Simulation summary

formula  space group  case  functional  result
Rh3Ti4  R-3, No. 148  neutral C_i, 28-site supercell, μ_Rh at the Rh-rich limit  r2SCAN  E_f -0.39 eV
Br6CrMgRb  P312, No. 149  (11-20) face, film thickness 10.0 Å  HSE06  net spin moment 0.33 μB/atom